Calculations on the Pd6PbTe(111) surface (space group Fm-3m) with RPBE yield a RPBE-calculated hydrogen adsorption energy ΔE_H* of -0.31 eV.
With RPBE, we obtain for Sc2CoNi2Si (space group Cmcm) a RPBE-calculated hydrogen adsorption energy ΔE_H* of -0.55 eV, a RPBE adsorption energy of NH2 of -0.95 eV and a RPBE ΔΔE_ads (H − NH2) of 0.40 eV.